At the DFT-PBEsol level, NbTaTi2O8 (C2/m) shows an average distance from Ti to its 6 nearest neighbors of 1.986 Å and an average distance from Ta to its 6 nearest neighbors of 2.009 Å.